Computed values

orthorhombic CsPdCl3 in Ibam, No. 72, hole transport by r2SCAN with spin–orbit coupling (remark: The undoped crystal's own electrons and holes change the coefficient by 10 μV/K or more up to 10¹⁸ per cm³ at 900 K, and the second set's often at heavier doping and lower temperature too. Those values hang on the gap, and on giving electrons and holes the same relaxation time. r2SCAN usually makes a gap too narrow. HSE06 gives these bands a gap of 3.05 eV; The holes are so heavy that they may hop rather than move in bands, which the calculation assumes) => thermopower at 300 K for a doping level of 1e+18 cm⁻³ 693 μV K⁻¹, thermopower at 300 K for a doping level of 1e+19 cm⁻³ 494 μV K⁻¹, thermopower at 300 K for a doping level of 1e+20 cm⁻³ 297 μV K⁻¹, thermopower at 300 K for a doping level of 1e+21 cm⁻³ 108 μV K⁻¹
monoclinic CdSeO4·H2O in P2_1/c, No. 14, mobile electrons by HSE06 with spin–orbit coupling => thermopower at 300 K for a doping level of 1e+18 cm⁻³ -386 μV K⁻¹, thermopower at 300 K for a doping level of 1e+19 cm⁻³ -197 μV K⁻¹, thermopower at 300 K for a doping level of 1e+20 cm⁻³ -60 μV K⁻¹
monoclinic Ca[B(OH)4]2·2H2O in P2/c, No. 13, mobile electrons by r2SCAN with spin–orbit coupling => thermopower at 300 K for a doping level of 1e+18 cm⁻³ -416 μV K⁻¹, thermopower at 300 K for a doping level of 1e+19 cm⁻³ -224 μV K⁻¹, thermopower at 300 K for a doping level of 1e+20 cm⁻³ -75 μV K⁻¹
Na5Zr2F13 in C2/m, electrons by HSE06 with spin–orbit coupling (remark: The electrons are so heavy that they may hop rather than move in bands, which the calculation assumes) => thermopower at 300 K for a doping level of 1e+18 cm⁻³ -718 μV K⁻¹, thermopower at 300 K for a doping level of 1e+19 cm⁻³ -520 μV K⁻¹, thermopower at 300 K for a doping level of 1e+20 cm⁻³ -322 μV K⁻¹, thermopower at 300 K for a doping level of 1e+21 cm⁻³ -132 μV K⁻¹
ZrSnS3 in Pnma, electrons by r2SCAN with spin–orbit coupling (remark: The undoped crystal's own electrons and holes change the coefficient by 10 μV/K or more up to 10¹⁸ per cm³ at 900 K, and the second set's often at heavier doping and lower temperature too. Those values hang on the gap, and on giving electrons and holes the same relaxation time. r2SCAN usually makes a gap too narrow. HSE06 gives these bands a gap of 1.52 eV) => thermopower at 300 K for a doping level of 1e+18 cm⁻³ -601 μV K⁻¹, thermopower at 300 K for a doping level of 1e+19 cm⁻³ -402 μV K⁻¹, thermopower at 300 K for a doping level of 1e+20 cm⁻³ -207 μV K⁻¹, thermopower at 300 K for a doping level of 1e+21 cm⁻³ -39 μV K⁻¹
monoclinic TlBa2(OH)7 in C2/c, No. 15, mobile electrons by HSE06 with spin–orbit coupling => thermopower at 300 K for a doping level of 1e+18 cm⁻³ -408 μV K⁻¹, thermopower at 300 K for a doping level of 1e+19 cm⁻³ -217 μV K⁻¹, thermopower at 300 K for a doping level of 1e+20 cm⁻³ -71 μV K⁻¹
KLi6BiO6 in R-3m, electrons by HSE06 with spin–orbit coupling => thermopower at 300 K for a doping level of 1e+18 cm⁻³ -411 μV K⁻¹, thermopower at 300 K for a doping level of 1e+19 cm⁻³ -220 μV K⁻¹, thermopower at 300 K for a doping level of 1e+20 cm⁻³ -73 μV K⁻¹
orthorhombic Na3NpO4(OH)2 in Fdd2, No. 43, mobile electrons by HSE06 with spin–orbit coupling (remark: The electrons are so heavy that they may hop rather than move in bands, which the calculation assumes) => thermopower at 300 K for a doping level of 1e+18 cm⁻³ -812 μV K⁻¹, thermopower at 300 K for a doping level of 1e+19 cm⁻³ -614 μV K⁻¹, thermopower at 300 K for a doping level of 1e+20 cm⁻³ -414 μV K⁻¹, thermopower at 300 K for a doping level of 1e+21 cm⁻³ -210 μV K⁻¹
half-Heusler CaAuBi, hole transport by r2SCAN with spin–orbit coupling (remark: The undoped crystal's own electrons and holes change the coefficient by 10 μV/K or more up to 10²⁰ per cm³ at 300 K, up to 10²⁰ at 600 K and up to 10²⁰ at 900 K, and the second set's often at heavier doping and lower temperature too. Those values, of which some even have their sign reversed, hang on the overlap, and on giving electrons and holes the same relaxation time. r2SCAN can close a real gap. HSE06 gives these bands no gap) => thermopower at 300 K for a doping level of 1e+18 cm⁻³ -33 μV K⁻¹, thermopower at 300 K for a doping level of 1e+19 cm⁻³ -34 μV K⁻¹, thermopower at 300 K for a doping level of 1e+20 cm⁻³ -37 μV K⁻¹, thermopower at 300 K for a doping level of 1e+21 cm⁻³ 13 μV K⁻¹
double perovskite Sr2CaMoO6, mobile electrons by r2SCAN with spin–orbit coupling => thermopower at 300 K for a doping level of 1e+18 cm⁻³ -600 μV K⁻¹, thermopower at 300 K for a doping level of 1e+19 cm⁻³ -405 μV K⁻¹, thermopower at 300 K for a doping level of 1e+20 cm⁻³ -225 μV K⁻¹, thermopower at 300 K for a doping level of 1e+21 cm⁻³ -85 μV K⁻¹
tetragonal KHF2, hole transport by r2SCAN with spin–orbit coupling (remark: The holes are so heavy that they may hop rather than move in bands, which the calculation assumes) => thermopower at 300 K for a doping level of 1e+18 cm⁻³ 825 μV K⁻¹, thermopower at 300 K for a doping level of 1e+19 cm⁻³ 627 μV K⁻¹, thermopower at 300 K for a doping level of 1e+20 cm⁻³ 430 μV K⁻¹, thermopower at 300 K for a doping level of 1e+21 cm⁻³ 248 μV K⁻¹
triclinic SrY2Si3O10 in P-1, No. 2, hole transport by r2SCAN with spin–orbit coupling (remark: The holes are so heavy that they may hop rather than move in bands, which the calculation assumes) => thermopower at 300 K for a doping level of 1e+18 cm⁻³ 718 μV K⁻¹, thermopower at 300 K for a doping level of 1e+19 cm⁻³ 519 μV K⁻¹, thermopower at 300 K for a doping level of 1e+20 cm⁻³ 320 μV K⁻¹, thermopower at 300 K for a doping level of 1e+21 cm⁻³ 121 μV K⁻¹
triclinic Ag9GaS6 in P1, No. 1, hole transport by HSE06 with spin–orbit coupling => thermopower at 300 K for a doping level of 1e+18 cm⁻³ 569 μV K⁻¹, thermopower at 300 K for a doping level of 1e+19 cm⁻³ 371 μV K⁻¹, thermopower at 300 K for a doping level of 1e+20 cm⁻³ 180 μV K⁻¹, thermopower at 300 K for a doping level of 1e+21 cm⁻³ 67 μV K⁻¹
wurtzite-derived Zn3MoN4, hole transport by HSE06 with spin–orbit coupling => thermopower at 300 K for a doping level of 1e+18 cm⁻³ 530 μV K⁻¹, thermopower at 300 K for a doping level of 1e+19 cm⁻³ 334 μV K⁻¹, thermopower at 300 K for a doping level of 1e+20 cm⁻³ 155 μV K⁻¹, thermopower at 300 K for a doping level of 1e+21 cm⁻³ 72 μV K⁻¹
CdZnS2 in Pmc21, electrons by HSE06 with spin–orbit coupling => thermopower at 300 K for a doping level of 1e+18 cm⁻³ -281 μV K⁻¹, thermopower at 300 K for a doping level of 1e+19 cm⁻³ -112 μV K⁻¹, thermopower at 300 K for a doping level of 1e+20 cm⁻³ -29 μV K⁻¹
CsAsF6 in R-3, electrons by HSE06 with spin–orbit coupling => thermopower at 300 K for a doping level of 1e+18 cm⁻³ -462 μV K⁻¹, thermopower at 300 K for a doping level of 1e+19 cm⁻³ -268 μV K⁻¹, thermopower at 300 K for a doping level of 1e+20 cm⁻³ -102 μV K⁻¹, thermopower at 300 K for a doping level of 1e+21 cm⁻³ -24 μV K⁻¹
rhombohedral Sc6WO12 in R-3, No. 148, mobile electrons by r2SCAN with spin–orbit coupling (remark: The electrons are so heavy that they may hop rather than move in bands, which the calculation assumes) => thermopower at 300 K for a doping level of 1e+18 cm⁻³ -758 μV K⁻¹, thermopower at 300 K for a doping level of 1e+19 cm⁻³ -560 μV K⁻¹, thermopower at 300 K for a doping level of 1e+20 cm⁻³ -360 μV K⁻¹, thermopower at 300 K for a doping level of 1e+21 cm⁻³ -156 μV K⁻¹
CdI2-type MgI2, mobile electrons by HSE06 with spin–orbit coupling => thermopower at 300 K for a doping level of 1e+18 cm⁻³ -577 μV K⁻¹, thermopower at 300 K for a doping level of 1e+19 cm⁻³ -380 μV K⁻¹, thermopower at 300 K for a doping level of 1e+20 cm⁻³ -192 μV K⁻¹, thermopower at 300 K for a doping level of 1e+21 cm⁻³ -52 μV K⁻¹
orthorhombic Cu2SiSe2S in Cmc2_1, No. 36, mobile electrons by r2SCAN with spin–orbit coupling (remark: The undoped crystal's own electrons and holes change the coefficient by 10 μV/K or more up to 10¹⁸ per cm³ at 900 K, and the second set's often at heavier doping and lower temperature too. Those values hang on the gap, and on giving electrons and holes the same relaxation time. r2SCAN usually makes a gap too narrow. HSE06 gives these bands a gap of 1.87 eV) => thermopower at 300 K for a doping level of 1e+18 cm⁻³ -428 μV K⁻¹, thermopower at 300 K for a doping level of 1e+19 cm⁻³ -265 μV K⁻¹, thermopower at 300 K for a doping level of 1e+20 cm⁻³ -150 μV K⁻¹, thermopower at 300 K for a doping level of 1e+21 cm⁻³ -48 μV K⁻¹
Cd2Sn2As3P in C2, electrons by r2SCAN with spin–orbit coupling (remark: The undoped crystal's own electrons and holes change the coefficient by 10 μV/K or more up to 10¹⁸ per cm³ at 600 K and up to 10¹⁸ at 900 K, and the second set's often at heavier doping and lower temperature too. Those values hang on the gap, and on giving electrons and holes the same relaxation time. r2SCAN usually makes a gap too narrow. HSE06 gives these bands a gap of 0.50 eV) => thermopower at 300 K for a doping level of 1e+18 cm⁻³ -88 μV K⁻¹, thermopower at 300 K for a doping level of 1e+19 cm⁻³ -35 μV K⁻¹
orthorhombic CaThBr6 in Pmma, No. 51, mobile electrons by HSE06 with spin–orbit coupling => thermopower at 300 K for a doping level of 1e+18 cm⁻³ -571 μV K⁻¹, thermopower at 300 K for a doping level of 1e+19 cm⁻³ -372 μV K⁻¹, thermopower at 300 K for a doping level of 1e+20 cm⁻³ -175 μV K⁻¹, thermopower at 300 K for a doping level of 1e+21 cm⁻³ -19 μV K⁻¹
tetragonal CaAg2F8 in I422, No. 97, mobile electrons by r2SCAN with spin–orbit coupling => thermopower at 300 K for a doping level of 1e+18 cm⁻³ -715 μV K⁻¹, thermopower at 300 K for a doping level of 1e+19 cm⁻³ -517 μV K⁻¹, thermopower at 300 K for a doping level of 1e+20 cm⁻³ -321 μV K⁻¹, thermopower at 300 K for a doping level of 1e+21 cm⁻³ -143 μV K⁻¹
orthorhombic SrRh2B2 in Fddd, No. 70, mobile electrons by r2SCAN with spin–orbit coupling (remark: The undoped crystal's own electrons and holes change the coefficient by 10 μV/K or more up to 10²¹ per cm³ at 300 K, up to 10²¹ at 600 K and up to 10²¹ at 900 K, and the second set's often at heavier doping and lower temperature too. Those values, of which some even have their sign reversed, hang on the overlap, and on giving electrons and holes the same relaxation time. r2SCAN can close a real gap. HSE06 gives these bands no gap) => thermopower at 300 K for a doping level of 1e+18 cm⁻³ 13 μV K⁻¹, thermopower at 300 K for a doping level of 1e+19 cm⁻³ 13 μV K⁻¹, thermopower at 300 K for a doping level of 1e+20 cm⁻³ 12 μV K⁻¹, thermopower at 300 K for a doping level of 1e+21 cm⁻³ 4 μV K⁻¹
rhombohedral CsBrF6 in R-3, No. 148, hole transport by HSE06 with spin–orbit coupling (remark: The holes are so heavy that they may hop rather than move in bands, which the calculation assumes) => thermopower at 300 K for a doping level of 1e+18 cm⁻³ 798 μV K⁻¹, thermopower at 300 K for a doping level of 1e+19 cm⁻³ 599 μV K⁻¹, thermopower at 300 K for a doping level of 1e+20 cm⁻³ 401 μV K⁻¹, thermopower at 300 K for a doping level of 1e+21 cm⁻³ 204 μV K⁻¹
KHoS2 in R-3m, electrons by HSE06 => thermopower at 300 K for a doping level of 1e+18 cm⁻³ -531 μV K⁻¹, thermopower at 300 K for a doping level of 1e+19 cm⁻³ -335 μV K⁻¹, thermopower at 300 K for a doping level of 1e+20 cm⁻³ -152 μV K⁻¹, thermopower at 300 K for a doping level of 1e+21 cm⁻³ -41 μV K⁻¹
orthorhombic RbNa2BO3 in Pmmn, No. 59, hole transport by HSE06 with spin–orbit coupling => thermopower at 300 K for a doping level of 1e+18 cm⁻³ 649 μV K⁻¹, thermopower at 300 K for a doping level of 1e+19 cm⁻³ 451 μV K⁻¹, thermopower at 300 K for a doping level of 1e+20 cm⁻³ 258 μV K⁻¹, thermopower at 300 K for a doping level of 1e+21 cm⁻³ 102 μV K⁻¹
rhombohedral Zn3InAlO6 in R3m, No. 160, hole transport by r2SCAN with spin–orbit coupling => thermopower at 300 K for a doping level of 1e+18 cm⁻³ 628 μV K⁻¹, thermopower at 300 K for a doping level of 1e+19 cm⁻³ 430 μV K⁻¹, thermopower at 300 K for a doping level of 1e+20 cm⁻³ 238 μV K⁻¹, thermopower at 300 K for a doping level of 1e+21 cm⁻³ 61 μV K⁻¹
tetragonal Ag2GaAlS4 in I-4, No. 82, hole transport by r2SCAN with spin–orbit coupling => thermopower at 300 K for a doping level of 1e+18 cm⁻³ 689 μV K⁻¹, thermopower at 300 K for a doping level of 1e+19 cm⁻³ 492 μV K⁻¹, thermopower at 300 K for a doping level of 1e+20 cm⁻³ 306 μV K⁻¹, thermopower at 300 K for a doping level of 1e+21 cm⁻³ 147 μV K⁻¹
Sn5O2(PO4)2 in P-1, electrons by r2SCAN with spin–orbit coupling => thermopower at 300 K for a doping level of 1e+18 cm⁻³ -508 μV K⁻¹, thermopower at 300 K for a doping level of 1e+19 cm⁻³ -310 μV K⁻¹, thermopower at 300 K for a doping level of 1e+20 cm⁻³ -117 μV K⁻¹, thermopower at 300 K for a doping level of 1e+21 cm⁻³ -33 μV K⁻¹
cubic HfP2O7 in Pa-3, No. 205, mobile electrons by r2SCAN with spin–orbit coupling => thermopower at 300 K for a doping level of 1e+18 cm⁻³ -584 μV K⁻¹, thermopower at 300 K for a doping level of 1e+19 cm⁻³ -388 μV K⁻¹, thermopower at 300 K for a doping level of 1e+20 cm⁻³ -205 μV K⁻¹, thermopower at 300 K for a doping level of 1e+21 cm⁻³ -65 μV K⁻¹
monoclinic Bi4Te5S in Cm, No. 8, mobile electrons by HSE06 with spin–orbit coupling => thermopower at 300 K for a doping level of 1e+18 cm⁻³ -66 μV K⁻¹, thermopower at 300 K for a doping level of 1e+19 cm⁻³ -128 μV K⁻¹, thermopower at 300 K for a doping level of 1e+20 cm⁻³ -41 μV K⁻¹
orthorhombic NbO(PO4) in Pna2_1, No. 33, hole transport by HSE06 with spin–orbit coupling => thermopower at 300 K for a doping level of 1e+18 cm⁻³ 699 μV K⁻¹, thermopower at 300 K for a doping level of 1e+19 cm⁻³ 501 μV K⁻¹, thermopower at 300 K for a doping level of 1e+20 cm⁻³ 303 μV K⁻¹, thermopower at 300 K for a doping level of 1e+21 cm⁻³ 110 μV K⁻¹